When the Sb–vacancy complex (Sb_Si–V_Si) in diamond cubic Si (charge -1, atom: Sb with 6 Si at 2.82 to 2.83 Å, part of the defect) is calculated with r²SCAN ΔSCF (remark: such values missed their lab check, which had only other elements; the ground state's spin is unsure; one k-point can split like atoms by about 0.3 eV), the initial-state component of the Sb 3d XPS chemical shift, referenced to antimony substituting for silicon in the +1 charge state is -0.72 eV.